Simulation summary

[PBEsol] Cs₂ReCl₆ [Fm-3m]: hole mass (harmonic mean over directions) = 2.489 m_e, largest spin moment on one atom = 2.286 μB